| formula | symmetry | functional | K0 [GPa] |
|---|---|---|---|
| SrPbZn2O2S2 | #156 | rVV10 | 68 |
| Y2MnRu3Si4 | #21 | MACE-MPA-0 (machine-learned potential) | 130 |